Computed values

Within PBEsol + transition-state theory with r²SCAN vibrations, Al4 Ca1 (I4/mmm) (Ca-rich by 0.2 at.%) (remark: the same calculation in r2SCAN missed its lab check on diffusion in compounds; a lower path may exist) is found to have an Arrhenius activation energy of the c-axis mass-transport diffusion coefficient of Ca (not the tracer coefficient) at 300 °C of 2.22 eV, a base-10 logarithm of the net-transport diffusion coefficient of calcium along [001], as distinct from its tracer value, in cm²/s at 100 °C of -31.9, a base-10 logarithm of the net-transport diffusion coefficient of calcium along [001], as distinct from its tracer value, in cm²/s at 300 °C of -21.3 and a base-10 logarithm of the net-transport diffusion coefficient of calcium along [001], as distinct from its tracer value, in cm²/s at 400 °C of -18.4.